When Fm-3m MgSe(100) on I-42d ZnSnSb2(100) is calculated with r2SCAN+rVV10 with HSE06 band edges, the band offset VBM(MgSe) − VBM(ZnSnSb2) is -1.31 eV and the band offset CBM(MgSe) − CBM(ZnSnSb2) is 0.86 eV. We ran r2SCAN+rVV10 on hexagonal PtSn(10-10)/rhombohedral MgAl2Se4(0001) and found that its minimum atom–atom distance between film and substrate is 3.34 angstrom and its interface dipole Δ is 0.44 eV. When Sc3RuC4 on top of ZnO(0001) is calculated with r2SCAN with HSE06 band edges (remark: this method failed its lab check), the n-type barrier height is -0.77 eV and the p-type barrier height is 3.27 eV. When the cubic CuI(110)/tetragonal CdSnP2(110) heterojunction is calculated with r2SCAN+rVV10 (remark: not checked against measurements), the band offset VBM(CuI) − VBM(CdSnP2) is 0.60 eV and the band offset CBM(CuI) − CBM(CdSnP2) is 1.30 eV. We ran r2SCAN with HSE06 band edges on Pd on top of InP(100) (remark: this method failed a lab check: a barrier's change between two contacts on one III–V crystal; this method failed a lab check: a barrier's change between two nitrides or other such compounds on Si or Ge) and found that its n-type barrier height is 0.34 eV and its p-type barrier height is 1.00 eV. In experiments on Pd on InP, the Schottky barrier for electrons is 0.41 eV (300 K, n-type; average where reported values spread) and the Schottky barrier for holes is 0.9 eV ((100) face, 300 K, p-type, chemically etched surface, C-V). When the c-BN(110)/cubic AlP(110) heterojunction is calculated with r2SCAN+rVV10 with HSE06 band edges, the band offset VBM(BN) − VBM(AlP) is -1.57 eV and the band offset CBM(BN) − CBM(AlP) is 1.95 eV. We ran r²SCAN on the MgZrO3/GaN interface (remark: a learned potential made the glass) and found that its mass density of the insulator is 4.395 g/cm³ and its optical dielectric constant of the insulator is 3.787. We ran r²SCAN on a film of Pb3Co on ZrO2 (remark: a learned potential made the glass) and found that its work function Φ of the detached electrode is 3.904 eV and its work of separation with slabs frozen at the interface geometry is 0.284 J/m^2. When the AlxGa1−xSb (x = 0.4375)/In0.75Al0.25As0.6875Sb0.3125 heterojunction on GaSb(001) is calculated with HSE06 + SOC, the band offset CBM(In0.75Al0.25As0.6875Sb0.3125) − CBM(Al0.4375Ga0.5625Sb) is -0.828 eV, the band offset VBM(Al0.4375Ga0.5625Sb) − VBM(In0.75Al0.25As0.6875Sb0.3125) is 0.243 eV, the calculated band gap of Al0.4375Ga0.5625Sb is 1.120 eV and the calculated band gap of In0.75Al0.25As0.6875Sb0.3125 is 0.534 eV. When bcc W(111)/apatite Ca5P3O12F(0001) is calculated with r2SCAN+rVV10 (remark: this method failed a lab check: work of separation), the work of separation W_sep is 1.27 J/m^2. When the HgxMg1−xS (x = 0.4375)/CdxMg1−xSe (x = 0.1875) heterojunction on InP(001) is calculated with HSE06 + SOC, the band offset CBM(Cd0.1875Mg0.8125Se) − CBM(Hg0.4375Mg0.5625S) is 0.869 eV, the band offset VBM(Hg0.4375Mg0.5625S) − VBM(Cd0.1875Mg0.8125Se) is 0.004 eV, the calculated band gap of Hg0.4375Mg0.5625S is 2.139 eV and the calculated band gap of Cd0.1875Mg0.8125Se is 3.011 eV. When La2Ni3 on top of GaAs(110) is calculated with r²SCAN, the γ_int is -1.62 J/m^2.